First-principles data

Q: What does rev-vdW-DF2 give for the reaction Ni2(C8H20O4Sb)4(cr) = Ni2(C8H20O4Sb)4(g) (1 formula unit per primitive cell of the P-1 molecular crystal) (remark: this method missed its lab check on differences between like compounds; this functional's sublimation energies depend on the pseudopotentials)?
A: The sublimation energy at 0 K without ZPE is 262.7 kJ mol⁻¹, the ΔH_subl at 298 K (est., static energy less 2RT) is 257.8 kJ mol⁻¹, the energy required to separate the crystal into isolated molecules frozen at their crystal geometry is 270.7 kJ mol⁻¹ and the energy change upon gas-phase geometry optimization of a molecule extracted from the crystal is -8.0 kJ mol⁻¹.

Task: estimate the rev-vdW-DF2 result for solid Fe(C5H4Br)(C5H5) (C5H4Br has SMILES Brc1ccc[cH-]1) (molecular crystal, SG P21/c, 8 f.u./primitive cell) (remark: this method missed its lab check on differences between like compounds; this functional's sublimation energies depend on the pseudopotentials).
Answer: sublimation energy at 0 K without ZPE 88.3 kJ mol⁻¹, ΔH_subl at 298 K (est., static energy less 2RT) 83.4 kJ mol⁻¹, energy required to separate the crystal into isolated molecules frozen at their crystal geometry 90.5 kJ mol⁻¹ and energy change upon gas-phase geometry optimization of a molecule extracted from the crystal -2.1 kJ mol⁻¹

Q: What does rev-vdW-DF2 give for the sublimation Al2(C17H32N3)2(OMe)2(Me)2(s) → Al2(C17H32N3)2(OMe)2(Me)2(g) (C17H32N3 has SMILES CCN(CC)C(=NC1CCCCC1)[N-]C1CCCCC1) (molecular crystal, SG C2/c, 2 f.u./primitive cell) (remark: this method missed its lab check on differences between like compounds; this functional's sublimation energies depend on the pseudopotentials)?
A: The sublimation energy at 0 K without ZPE is 215.6 kJ mol⁻¹, the enthalpy of sublimation at 298 K is 215.5 kJ mol⁻¹, the energy required to separate the crystal into isolated molecules frozen at their crystal geometry is 225.5 kJ mol⁻¹ and the energy change upon gas-phase geometry optimization of a molecule extracted from the crystal is -9.9 kJ mol⁻¹.

Task: estimate the rev-vdW-DF2 result for solid Cr(C7H9O2)3 (C7H9O2 has SMILES CC(=O)C1=C([O-])CCC1) (molecular crystal, space group P21/c, Z = 4 in the primitive cell, hypothetical structure based on the Al analogue) (remark: this method missed its lab check on differences between like compounds; this functional's sublimation energies depend on the pseudopotentials).
Answer: sublimation energy at 0 K without ZPE 189.3 kJ mol⁻¹, ΔH_subl at 298 K (est., static energy less 2RT) 184.4 kJ mol⁻¹, energy required to separate the crystal into isolated molecules frozen at their crystal geometry 195.6 kJ mol⁻¹ and energy change upon gas-phase geometry optimization of a molecule extracted from the crystal -6.3 kJ mol⁻¹

Task: estimate the PBE0-D4//rev-vdW-DF2 result for solid Fe2(C2H4OSe2)(CO)6 (C2H4OSe2 has SMILES [Se-]COC[Se-]) (molecular crystal, space group P21, 2 formula units per primitive cell, an ordered model of a disordered crystal) (remark: the same calculation in rev-vdW-DF2 missed its lab check on differences between like compounds).
Answer: sublimation energy at 0 K without ZPE 104.7 kJ mol⁻¹, enthalpy of sublimation at 298 K 99.7 kJ mol⁻¹ and D4 term of the sublimation energy excluding zero-point and thermal effects 110.2 kJ mol⁻¹

Task: estimate the PBE0-D4//rev-vdW-DF2 result for solid Ti(C15H39N4Si3)(Me) (C15H39N4Si3 has SMILES C[Si](C)(C)[N-]CCN(CC[N-][Si](C)(C)C)CC[N-][Si](C)(C)C) (molecular crystal, space group Pbca, 8 formula units per primitive cell, hypothetical packing copied from the Zr analogue) (remark: the same calculation in rev-vdW-DF2 missed its lab check on differences between like compounds).
Answer: sublimation energy at 0 K without ZPE 103.5 kJ mol⁻¹, ΔH_subl at 298 K (est., static energy less 2RT) 98.6 kJ mol⁻¹ and D4 term of the sublimation energy excluding zero-point and thermal effects 121.2 kJ mol⁻¹

Task: estimate the PBE0-D4//rev-vdW-DF2 result for Al(CH3COCHCOCH3)3 in solid form (molecular crystal, SG P21/c, 12 f.u./primitive cell) (remark: the same calculation in rev-vdW-DF2 missed its lab check on differences between like compounds).
Answer: sublimation energy at 0 K without ZPE 126.6 kJ mol⁻¹, ΔH_subl at 298 K (est., static energy less 2RT) 121.6 kJ mol⁻¹ and D4 term of the sublimation energy excluding zero-point and thermal effects 136.5 kJ mol⁻¹

Task: estimate the rev-vdW-DF2 result for the sublimation In2(NHtBu)2(NMe2)4(s) → In2(NHtBu)2(NMe2)4(g) (molecular crystal, space group P21/c, Z = 2 in the primitive cell, hypothetical structure based on the Al analogue) (remark: this method missed its lab check on differences between like compounds; the real compound may be bridged, and far less volatile; this functional's sublimation energies depend on the pseudopotentials).
Answer: sublimation energy at 0 K without ZPE 141.3 kJ mol⁻¹, ΔH_subl at 298 K (est., static energy less 2RT) 136.3 kJ mol⁻¹, energy required to separate the crystal into isolated molecules frozen at their crystal geometry 143.3 kJ mol⁻¹ and energy change upon gas-phase geometry optimization of a molecule extracted from the crystal -2.1 kJ mol⁻¹

Task: estimate the PBE0-D4//rev-vdW-DF2 result for solid C12H28GeN2O2Se (SMILES CC1(C)C[N+](C)(C)[Ge-]2([Se-])([O]1)[O]C(C)(C)C[N+]2(C)C) (molecular crystal, SG P21/c, 4 f.u./primitive cell) (remark: the same calculation in rev-vdW-DF2 missed its lab check on differences between like compounds).
Answer: sublimation energy at 0 K without ZPE 106.5 kJ mol⁻¹, ΔH_subl at 298 K (est., static energy less 2RT) 101.5 kJ mol⁻¹ and D4 term of the sublimation energy excluding zero-point and thermal effects 102.7 kJ mol⁻¹

Q: What does rev-vdW-DF2 give for the sublimation 1/2 Ga2(C12H26N2O2)2(Me)2(s) → GaC13H29N2O2(g) (C12H26N2O2 has SMILES CN(C)CCN(CC(C)(C)[O-])CC(C)(C)[O-]) (molecular crystal, space group P21/c, 2 formula units per primitive cell, hypothetical packing copied from the Al analogue) (remark: this method missed its lab check on differences between like compounds; this functional's sublimation energies depend on the pseudopotentials)?
A: The sublimation energy at 0 K without ZPE is 148.0 kJ mol⁻¹ and the ΔH_subl at 298 K (est., static energy less 2RT) is 143.0 kJ mol⁻¹.

Q: What does rev-vdW-DF2 give for the sublimation Cu3(C9H15N2)3(s) → Cu3(C9H15N2)3(g) (C9H15N2 has SMILES CC(C)c1cc(C(C)C)[n-]n1) (molecular crystal, SG P21/c, 4 f.u./primitive cell) (remark: this method missed its lab check on differences between like compounds; this functional's sublimation energies depend on the pseudopotentials)?
A: The sublimation energy at 0 K without ZPE is 201.8 kJ mol⁻¹, the ΔH_subl at 298 K (est., static energy less 2RT) is 196.9 kJ mol⁻¹, the energy required to separate the crystal into isolated molecules frozen at their crystal geometry is 220.1 kJ mol⁻¹ and the energy change upon gas-phase geometry optimization of a molecule extracted from the crystal is -18.3 kJ mol⁻¹.

Task: estimate the r²SCAN+rVV10//rev-vdW-DF2 result for solid Fe(C17H29)(C13H19) (C17H29 has SMILES CC(C)(C)c1cc(C(C)(C)C)[c-](C(C)(C)C)c1, C13H19 has SMILES C=C(C)[CH-]C1=CCC2CC1C2(C)C) (molecular lattice, space group P212121, primitive-cell Z = 4) (remark: the same calculation in rev-vdW-DF2 missed its lab check on differences between like compounds).
Answer: sublimation energy at 0 K without ZPE 144.0 kJ mol⁻¹ and ΔH_subl at 298 K (est., static energy less 2RT) 139.0 kJ mol⁻¹

Q: What does PBE0-D4//rev-vdW-DF2 give for the sublimation 1/2 Ga2(C6H15OSi)4H2(s) → GaC12H31O2Si2(g) (C6H15OSi has SMILES CC(C)(C)[Si](C)(C)[O-]) (molecular crystal, space group Pbcn, 4 formula units per primitive cell, hypothetical packing copied from the Al analogue) (remark: the same calculation in rev-vdW-DF2 missed its lab check on differences between like compounds)?
A: The sublimation energy at 0 K without ZPE is 179.8 kJ mol⁻¹ and the ΔH_subl at 298 K (est., static energy less 2RT) is 174.8 kJ mol⁻¹.

Task: estimate the rev-vdW-DF2 result for solid Cd(C6H10NS2)2(py) (C6H10NS2 has SMILES S=C([S-])N1CCCCC1) (molecular crystal, SG P21/c, 4 f.u./primitive cell) (remark: this method missed its lab check on differences between like compounds; this functional's sublimation energies depend on the pseudopotentials).
Answer: sublimation energy at 0 K without ZPE 204.1 kJ mol⁻¹, ΔH_subl at 298 K (est., static energy less 2RT) 199.1 kJ mol⁻¹, energy required to separate the crystal into isolated molecules frozen at their crystal geometry 223.7 kJ mol⁻¹ and energy change upon gas-phase geometry optimization of a molecule extracted from the crystal -19.6 kJ mol⁻¹

Task: estimate the r²SCAN+rVV10//rev-vdW-DF2 result for solid Sr(hmds)2(tmeda) (molecular crystal, SG C2/c, 2 f.u./primitive cell) (remark: the same calculation in rev-vdW-DF2 missed its lab check on differences between like compounds).
Answer: sublimation energy at 0 K without ZPE 162.7 kJ mol⁻¹ and ΔH_subl at 298 K (est., static energy less 2RT) 157.7 kJ mol⁻¹